Simulation summary

According to r²SCAN, tetragonal FeIn31O32 (I4mm) (remark: the magnetic order is undecided) has a magnetic moment of 0.08 μB per atom. At the r²SCAN level, monoclinic Cs2Te5 (C2/m) shows a magnetic moment of 0.00 μB per atom. According to r²SCAN, GdHgCd2 (Cmcm) has a magnetic moment of 0.00 μB per atom. According to r²SCAN, monoclinic Zr8O3N (C2/m) has a magnetic moment of 0.00 μB per atom. At the r²SCAN level, triclinic Bi16Ti15WO56 (P-1) (remark: the magnetic order is undecided) shows a magnetic moment of 0.02 μB per atom. According to r²SCAN, orthorhombic MnFe14Al (Cmmm) has a magnetic moment of 2.46 μB per atom. According to r²SCAN, tetragonal KPtN (P42/mmc) has a magnetic moment of 0.00 μB per atom. According to r2SCAN+rVV10, rhombohedral Hf4BN3 (R-3m) has a magnetic moment of 0.00 μB per atom. According to GGA-PBEsol, hexagonal YRu3Si2 (P6/mmm) has a magnetic moment of 0.00 μB per atom. According to r²SCAN, hexagonal La2Si3O9 (P63/m) has a magnetic moment of 0.00 μB per atom. At the r2SCAN+rVV10 level, monoclinic Sr4BiO7 (P21) (remark: the magnetic order is undecided) shows a magnetic moment of 0.08 μB per atom. At the r2SCAN+U level, orthorhombic Na3MnO4 (Pmn21) (remark: the magnetic order is undecided) shows a magnetic moment of 0.25 μB per atom.